Simulation summary

| formula | space group | case | theory | result |
|---|---|---|---|---|
| Co2CuSn4 | R-3m | (10-11) surface, 7.0 Å film | DFT (PBEsol) | surface energy per unit area 1.07 J/m^2 |
| tetragonal PtNiCu₂ | #139 | - | AM05 | DOS near EF (about ±0.4 eV) 1.413 states/eV per atom |
| hexagonal RuPt | #187 | (112̄0)-oriented surface, film 8.2 angstroms in thickness | DFT (PBEsol) | computed energy band gap 0.00 eV |
| cubic RhIn₂ | #225 | - | PBEsol+DMFT | max. long-lived d moment (PM state) 0.050 μB; instantaneous d-shell moment (maximum over sites) 1.109 μB; quasiparticle mass renormalization 1.056 |